First-principles data

Formula & Space group & Case & Theory & Remark & Result \\
\hline
Sc$_4$SiS$_2$ & Cmcm, no. 63 & v$_{\mathrm{S}}^{0}$ & DFT-r2SCAN & - & change in total supercell magnetisation on introducing a vacancy 0.70 Bohr magnetons \\
C$_{51}$S & R3, no. 146 & - & DFT-HSE06 & - & calculated energy band gap 0.7 eV \\
Sc$_6$Rh$_8$Pb$_3$ intermetallic & P3m1, no. 156 & - & DFT-r2SCAN & - & calculated energy band gap 0.0 eV \\
In$_2$Ga$_{13}$SbO$_{24}$(110) surface & P1, no. 1 & - & DFT-r2SCAN & - & surface energy per unit area 0.6 J m-2 \\
Ta$_7$Se$_2$S & P4/nmm, no. 129 & - & r²SCAN+rVV10 & - & mean atomic volume 18 Å3/atom \\
Cs$_5$La$_{12}$Ga$_{18}$Ge$_{10}$ (cesium lanthanum gallium germanide) & Pmm2, no. 25 & - & r²SCAN+rVV10 & the magnetic order is undecided & maximum local magnetic moment 0.05 Bohr magnetons; magnetic polarization J 0.01 T; abs(P(E$_F$)) 10 % \\
K$_2$Hf(AsO$_4$)$_2$ & P-3, no. 147 & - & DFT-r2SCAN & - & mean atomic volume 17 Å3/atom \\
RhBiSb (rhodium bismuth antimonide) & P2$_1$/c, no. 14 & - & DFT-r2SCAN & - & shear modulus μ 55 GPa; E 139 GPa \\